Computed values

r2SCAN+rVV10 gives KHg5Cl11 (C2/m) an average Bader charge of K of 0.89 e, an average Bader charge of Hg of 0.90 e and an average Bader charge of Cl of -0.49 e.
r²SCAN gives monoclinic Rb₂PbHgO₄ (C2, monoclinic) an average Bader charge of Rb of 0.85 e, an average Bader charge of Pb of 1.84 e, an average Bader charge of Hg of 0.93 e and an average Bader charge of O of -1.12 e.
r²SCAN gives monoclinic Ba₈PtGa₂ (C2/m, monoclinic) an average Bader charge of Ba of 0.79 e, an average Bader charge of Pt of -2.24 e and an average Bader charge of Ga of -2.05 e.
r²SCAN gives orthorhombic KHg₂F₇ (Cmmm, orthorhombic) an average Bader charge of K of 0.94 e, an average Bader charge of Hg of 1.63 e and an average Bader charge of F of -0.60 e.